With rev-vdW-DF2, we obtain for the reaction MoH2(EtCp)2* → MoH2(cyclo[C(CHCH3)CHCHCHCH])(EtCp)* + H* on Mo(110) precovered with 9.1 H per nm² (supercell area of 1.75 nm²) (remark: this method missed its lab check on clean surfaces' barriers; an adsorbate's ring lies on the surface, and has nearly left its metal) an E_TS − E_IS, with the adsorbed reactant as initial state of 0.64 eV. With r²SCAN+rVV10//rev-vdW-DF2, we obtain for the reaction Ru(CH2CHCHCH2)(PhEt)* → Ru(CH2CHCHCH2)* + PhEt* on Ru(0001) (PhEt: ethylbenzene) (remark: the same calculation in rev-vdW-DF2 missed its lab check; a bond is so stretched that an adsorbate may be little more than its pieces) an E_TS − E_IS, with the adsorbed reactant as initial state of 0.20 eV. Calculations on the reaction (Cp)* → cyclo[CCHCHCHCH]* + H* on Ir(211) precovered with 5.5 O per nm² (1.09 nm² cell) with r²SCAN+rVV10//rev-vdW-DF2 (remark: the same calculation in rev-vdW-DF2 missed its lab check on clean surfaces' barriers) yield an E_TS − E_IS, with the adsorbed reactant as initial state of 1.15 eV, a reverse E_a relative to isolated adsorbed products of 1.06 eV and a coverage-induced shift of the transition-state energy from its clean-surface value, both relative to the gas phase of 1.28 eV. With RPBE//rev-vdW-DF2, we obtain for the surface reaction SiH4(a) → SiH3(a) + H(a) on the Si termination of Mo3Si(110) in the presence of 8.9 preadsorbed Si atoms per nm² (supercell area of 1.35 nm²) (remark: the reactant is unbound in this method, so this means little) an E_TS − E_IS, with the adsorbed reactant as initial state of 0.52 eV. With RPBE//rev-vdW-DF2, we obtain for the surface reaction CoCl2(a) → CoCl(a) + Cl(a) on the Si termination of CoSi2(111) in the presence of 16.1 preadsorbed Si atoms per nm² (supercell area of 1.12 nm²) (remark: it may split as it lands) an E_TS − E_IS, with the adsorbed reactant as initial state of 0.79 eV. With RPBE//rev-vdW-DF2, we obtain for HCOOH* dissociation to COOH* + H* on Cl/Rh(211) with 5.6 Cl atoms/nm² (supercell area of 1.07 nm²) (remark: the barrier may be too high, as the path starts above the reactants' lowest state; the reactant is unbound in this method, so this means little) an E_TS − E_IS, with the adsorbed reactant as initial state of 0.79 eV. Calculations on Al(CH3)Cl_ads → Al(CH3)_ads + Cl_ads on aluminum-terminated NiAl(100) with optB88-vdW//rev-vdW-DF2 (remark: the same calculation in rev-vdW-DF2 missed its lab check) yield an E_TS − E_IS, with the adsorbed reactant as initial state of 0.09 eV. With RPBE//rev-vdW-DF2, we obtain for the reaction Ni(iPr-dad)2* → Ni(iPr-dad)* + iPr-dad* on Ni/Si-terminated NiSi(111) precovered with 7.8 Ni per nm² (1.54 nm² cell, iPr-dad: 1,4-diisopropyl-1,4-diazabutadiene) (remark: DFT didn't follow the whole path) an E_TS − E_IS, with the adsorbed reactant as initial state of 1.27 eV and an apparent activation energy relative to the gas-phase reactant of 1.05 eV. With rev-vdW-DF2, we obtain for CHCHCH* → CHCHC* + H*, Al/Cu-terminated θ-CuAl2(101) (remark: this method missed its lab check; the surface itself rearranges) an E_TS − E_IS, with the adsorbed reactant as initial state of 1.23 eV. With RPBE//rev-vdW-DF2, we obtain for CH2OH* dissociation into CH2* and OH* on the Al/Ru-terminated RuAl(110) surface an E_TS − E_IS, with the adsorbed reactant as initial state of 0.21 eV. With rev-vdW-DF2, we obtain for AlH3(N(CH3)3)* decomposition to AlH3* and N(CH3)3* on the aluminum-terminated (10-11) surface of Ni2Al3 (remark: this method missed its lab check; the barrier may be too low, as DFT didn't follow the whole path) an E_TS − E_IS, with the adsorbed reactant as initial state of 1.03 eV and an apparent activation energy relative to the gas-phase reactant of -1.05 eV.